First-principles data

compound	space group	system	functional	remark	result
Cu	Fm-3m	cleavage through a sheet of Bi on Cu sites in the (111) plane, 9.04 Bi per nm² or 1 per 2 primitive cells of the plane, neutral cell, cut between atomic planes 2.06 Å apart	r2SCAN meta-GGA	the guests by themselves already part the crystal	traction (at a rigid opening of 2.2 Å) 1.38 GPa
amorphous In-Ga oxide (In:Ga = 1:2)	-	In atom (bonded to 5 O; 3.91 Å from the defect) at an O vacancy (charge +2; the missing O was bonded to 2 In and 2 Ga; nearest metals Ga at 2.3 Å, In at 2.4 Å, Ga at 2.4 Å, In at 2.4 Å and Ga at 3.3 Å)	LAK on r2SCAN geometries	such values missed their lab check, which had only other elements; a learned potential made the glass	quadrupole coupling C_Q of ¹¹⁵In -231 MHz
rhombohedral O<sub>6</sub>Pb<sub>2</sub>TiZr	R3m, No. 160	Zr-site Pd (Pd<sub>Zr</sub>)	r2SCAN meta-GGA	this charge state isn't settled	distance from the Pd atom to its nearest neighbour, O (charge +5) 1.96 Å; displacement of the Pd atom from the lattice site (charge +5) 0.18 Å; distance from the Pd atom to its nearest neighbour, O (charge 0) 1.97 Å; displacement of the Pd atom from the lattice site (charge 0) 0.23 Å; distance from the Pd atom to its nearest neighbour, O (charge -2) 2.16 Å; displacement of the Pd atom from the lattice site (charge -2) 0.12 Å
gaseous BH2(OiPr)	-	name: isopropoxyborane	binary-encounter-Bethe (BEB) theory on G0W0 levels//ωB97X-D3(BJ)	not checked against measurements	electron energy at the peak of the ionization cross section 78 eV
O dangling bond (backed by one Hf) with added H near the interface of amorphous HfO2 on monolayer WS2	-	in the amorphous HfO<sub>2</sub>, 2.0 Å away from interface 1	r2SCAN+rVV10	one site in one model; shallow levels aren't counted; a lower structure may be missing	stable charge across the gap of monolayer WS2 0.00 e
H_i close to the Si(111)–Si<sub>3</sub>N<sub>4</sub> boundary	-	4.1 Å into Si from interface 2, 2 Si bonds at q = +1, 1 Si bonds at q = -1	r2SCAN meta-GGA	one site in one model; the same calculation in HSE06 missed its lab check	transition level above valence band of Si (+1/0) 0.55 eV
CaF<sub>2</sub> (111) surface	-	reaction Ca* + F* + SiH4(g) → CaH* + SiH3F(g) at a top Ca atom (originally bonded to 7 F), simulation cell with a 1.52 nm² cross-section parallel to the surface	rev-vdW-DF2//r2SCAN+rVV10	not checked against measurements	reaction energy of the ligand's uptake 1.36 eV
substitutional nitrogen (N_O) near the interface in an amorphous HfO<sub>2</sub>-on-InGaZn<sub>4</sub>O<sub>7</sub> stack, both layers amorphous	-	0.2 Å from interface 2 in a-InGaZn<sub>4</sub>O<sub>7</sub>, coordinated by 2 Hf and 1 Zn	HSE06 hybrid DFT	one site in one model; includes a wider rearrangement of the stack; not converged with the cell's size; this method missed its lab check	effective correlation energy U (charge +4) 1.09 eV; effective correlation energy U (charge +3) 0.68 eV; effective correlation energy U (charge +2) -0.68 eV
gas-phase dissociative electron attachment e⁻ + ScCl3(PMe3) → ScCl2(PMe3)⁻ + Cl	-	-	B2GP-PLYP-D3(BJ)//ωB97X-D3(BJ)	not checked against measurements	thermochemical threshold energy at 0 K 5.13 eV
monoclinic HfO<sub>2</sub>	-	Ba–Ta complex (Ba<sub>Hf</sub>–Ta<sub>Hf</sub>), total spin moment of 0 μB in the +1 charge state and 1 μB in the 0 charge state	r2SCAN meta-GGA	one charge is never the lowest (negative U); such values missed their lab check	effective phonon energy (charge +1, along the +1/0 configuration coordinate) 40 meV; relaxation energy (charge 0, from the geometry of charge +1) 3.67 eV; Huang Rhys factor (charge 0, from the geometry of charge +1) 130; effective phonon energy (charge 0, along the +1/0 configuration coordinate) 27 meV
OH-terminated α-cristobalite SiO<sub>2</sub>(101) with 4.9 single Si-OH groups per nm²	-	band of the symmetric C-H stretch of CH3 bonded to Si (3 modes per cell) at the reacting site before the step O-SiMe3* + SiH(NMe2)3 → O-SiH(NMe2)2* + SiMe3(NMe2) (earlier: SiMe3(NMe2) binds at O-H and loses NMe2 as HNMe2), cell covering 1.6 square nanometres	rev-vdW-DF2	-	mean length of the stretching bonds 1.103 Å
gaseous Mo(PF3)	-	name: (trifluorophosphine)molybdenum	binary-encounter-Bethe (BEB) theory on G0W0 levels//ωB97X-D3(BJ)	not checked against measurements; a ground state's spin is unsure	electron-impact ionization rate coefficient (Maxwellian electrons, kT = 2 eV) 1.6e-15 m³/s; electron-impact ionization rate coefficient (Maxwellian electrons, kT = 3 eV) 7.5e-15 m³/s; electron-impact ionization rate coefficient (Maxwellian electrons, kT = 5 eV) 3.1e-14 m³/s; electron-impact ionization rate coefficient (Maxwellian electrons, kT = 10 eV) 1.2e-13 m³/s
HfN	Fm-3m	I trapped at a vacancy of Hf, I next to 6 N and 12 Hf, including the vacancy's formation, I taken from I2 gas, removed Hf referred to the pure element	r2SCAN+rVV10 on rescaled r2SCAN geometries	not checked against measurements	solution energy (without zero-point energy) 8.48 eV; solution energy (with zero-point energy from r2SCAN) 8.50 eV
added Ir atom in a-SiOCN (11% H)	-	mean of per-cell minimum-energy sites	r2SCAN+rVV10 on r2SCAN geometries	not checked against measurements; the glass is a bond-switching model; inside a band	transition level above valence band (+2/+1) -0.25 eV
amorphous In-Ga-Zn oxide (In:Ga:Zn = 3:1:1)	-	O atom (bonded to 2 In and 1 Ga at 1.82 to 2.20 Å), defect-free, quenched sample 6	LAK on r2SCAN geometries	such values missed their lab check; a learned potential made the glass	quadrupole coupling C_Q of ¹⁷O 4.31 MHz
a-InGaZnO<sub>4</sub>	-	reaction Ga-O + NH3 → Ga-NH2 + H-O of one molecule with one Ga-O bond, at a 1.84 Å Ga–O bond taken as representative, attacked Ga coordinated to 4 O, leaving O to 2 Ga and 1 Zn at angles of 111° and 113° to the bond, IS with the molecule adjacent	r2SCAN+rVV10	a learned potential made the glass; other bonds change too	distance from the attacked Ga to the leaving O 1.87 Å; distance from the attacked Ga to the molecule's N 2.88 Å; distance from the molecule's N to the transferred H 1.04 Å; distance from the leaving O to the transferred H 2.62 Å
cubic O<sub>3</sub>Y<sub>2</sub>	Ia-3, No. 206	V<sub>Y</sub>-mediated Fe<sub>Y</sub> diffusion, path: the lowest for long-range travel, charge -3	HSE06 hybrid DFT	a rival form or path lies close; the supercell may bias an open shell's anisotropy; not checked against measurements	slope of the migration barrier with tensile biaxial strain in the (001) plane (minimum over orientations) -82 meV/%; slope of the migration barrier with tensile biaxial strain in the (001) plane (maximum over orientations) 183 meV/%; slope of the migration barrier with tensile strain under uniaxial stress along [110] (minimum over orientations) -91 meV/%; slope of the migration barrier with tensile strain under uniaxial stress along [110] (maximum over orientations) 107 meV/%
amorphous Ga-Zn-O with Ga:Zn = 5:1	-	O atom (bonded to 2 Ga and 1 Zn; 3.36 Å from the defect) at interstitial H (charge -1; as a hydroxyl; nearest metals Ga at 2.5 Å, Zn at 2.5 Å, Ga at 2.6 Å, Ga at 2.7 Å and Ga at 2.9 Å)	HSE06 on r2SCAN geometries	such values missed their lab check; a learned potential made the glass; metals trap two of the electrons	quadrupole coupling C_Q of ¹⁷O 4.71 MHz
hexagonal CW	P-6m2, No. 187	Ir diffusing by the vacancy mechanism, substitutional on the W site, paired with V_W	PBEsol on r2SCAN geometries	the same calculation in r2SCAN missed its lab check	activation energy of diffusion at a fixed vacancy concentration 3.72 eV
Ti-alloyed polar Pca2₁ Hf<sub>0.75</sub>Zr<sub>0.25</sub>O<sub>2</sub> with Ti on 3.12% of cation sites	-	zero stress, single Hf<sub>23</sub>Zr<sub>8</sub>TiO<sub>64</sub> SQS, homogeneous polarization switching via the tetragonal phase	r2SCAN meta-GGA	not checked against measurements	switching barrier 63.4 meV per formula unit; energy of the reversed state relative to the start, with the dopants left in place -0.8 meV per formula unit; spontaneous polarization (half the charge switched along c) 51.6 μC/cm²
reaction Ti(N(CH3)2)3(Cp)* → Ti(N(CH3)2)3* + (Cp)* on Si-terminated C54-TiSi2(111) precovered with 17.6 Ti per nm²	-	1.82 nm² of surface per periodic cell	rev-vdW-DF2	this method missed its lab check on clean surfaces' barriers; the program warned about an electronic state; it binds differently on the clean surface	energy of the transition state less that on the clean surface, both relative to the gas -3.49 eV
Fe(110) with a single adatom	-	reaction FeCl2* + CO(g) → FeCl2(CO)* at the added Fe atom (originally bonded to 4 Fe), simulation cell with a 1.44 nm² cross-section parallel to the surface	RPBE//r2SCAN+rVV10	not checked against measurements; a ligand lies nearer to the terrace than to the adatom; a state may be metastable	reaction energy of the ligand's uptake -1.65 eV
Ti-alloyed polar Pca2₁ ZrO<sub>2</sub> with Ti on 12.5% of cation sites	-	+2% biaxially strained (111) film, disorder represented by a single Zr<sub>28</sub>Ti<sub>4</sub>O<sub>64</sub> SQS, concerted polarization flip, polar and spacer layers exchanging roles	r2SCAN meta-GGA	not checked against measurements; the polar phase is strongly distorted	energy of the reversed state relative to the start, with the dopants left in place -1.5 meV per formula unit; spontaneous polarization (half the charge switched along c) 28.7 μC/cm²
bare W(110)	-	band of the C-O stretch of O bonded to C and W (mixed with the umbrella of CH3 bonded to C; the lower in wavenumber of 2 such; 2 modes per cell) at the reacting site after the step Ru(dmbd)(CO)3 → Ru(dmbd)(CO)2* + CO* (dmbd = 2,3-dimethylbutadiene), 1.1 nm² cell	rev-vdW-DF2	such values missed their lab check in r2SCAN+rVV10; the product may have lower forms	harmonic wavenumber (intensity-weighted mean) 1350 cm-1
AlN	P63mc	ordered alloy with C on 1 of 8 N sites, wurtzite structure, neutral Al8N7C cell of symmetry Cm, in tension along [0001], other stresses relaxed	r2SCAN meta-GGA	the structure may change to another form before the highest stress; the cell distorts with no load, and only one orientation of that was followed	true tensile stress (at 5.9% tensile strain) 15.7 GPa; true tensile stress (at 8.4% tensile strain) 24.1 GPa; true tensile stress (at 10.9% tensile strain) 31.6 GPa; true tensile stress (at 13.4% tensile strain) 37.3 GPa; true tensile stress (at 15.9% tensile strain) 40.2 GPa
the reaction AlH3(N(CH3)3)* → AlH3* + N(CH3)3* on Mo(110) precovered with 5.3 I per nm²	-	1.12 nm² cell	r2SCAN+rVV10//rev-vdW-DF2	the same calculation in rev-vdW-DF2 missed its lab check on clean surfaces' barriers; it may split as it lands; the layer rearranges into a higher form than its reference, and a lower one may exist; no saddle, and the path may rise further	energy of the proposed path's top above the adsorbed reactant 1.78 eV
gaseous SbH2(OMe)	-	name: dihydrido(methoxo)antimony	binary-encounter-Bethe (BEB) theory on G0W0 levels//ωB97X-D3(BJ)	this method missed its lab check	peak total electron-impact ionization cross section 10.3 Å²
Be-doped BP (F-43m, 6.25% of B sites substituted, 2.7×10²¹ cm⁻³)	-	periodically doped with neutral impurities, r2SCAN cell parameters from before doping, excluding SOC	TASK on r2SCAN geometries	the same calculation in HSE06 missed its lab check	optical effective mass of the holes 0.412 m_e; unscreened plasma energy 3.00 eV
cubic MgSe<sub>8</sub>Zn<sub>7</sub>	F-43m, No. 216	Li interstitial defect (Li<sub>i</sub>), ordered alloy, chemical potentials referenced to the elemental phases	rev-vdW-DF2 with HSE06 band edges	a lower state may be missing; not checked against measurements	formation energy with Fermi level in mid gap -1.10 eV; most stable charge with Fermi level in mid gap 1 e
wurtzite-type Al<sub>0.86</sub>Sc<sub>0.14</sub>N(0001) layer contacted on both sides by grounded MoSi<sub>2</sub>(110) electrodes	-	8 cation planes thick, ordered alloy with zigzag chains of the rarer cation, tetragonal MoSi2 strained to fit the film, abrupt single-domain model	r2SCAN+rVV10	not checked against measurements	mean out-of-plane polar cation-anion offset in the bulk 0.56 Å
orthorhombic SiTi	Pnma, No. 62	Ir diffusing by the vacancy mechanism, on the Si site, paired with a V_Si, axes b < c < a, rich limits from the pure elements or spontaneous vacancy formation, competing phases ignored	r2SCAN meta-GGA	this method missed its lab check; an upper bound; diffusion in real samples may be far faster	activation energy of diffusion with equilibrium vacancies (Ti-rich) 3.77 eV; activation energy of diffusion with equilibrium vacancies (Si-rich) 5.37 eV
Nb-doped Pd(100) (one substitutional Nb in the topmost layer)	-	-	r2SCAN+rVV10 on rescaled rev-vdW-DF2 geometries	the same calculation in rev-vdW-DF2 missed its lab check on pure metals	substitution energy (Nb taken from solid Nb, Pd returned to solid Pd) -1.96 eV; segregation energy (from the like site 3.9 Å deep, negative if this site is favored) 1.02 eV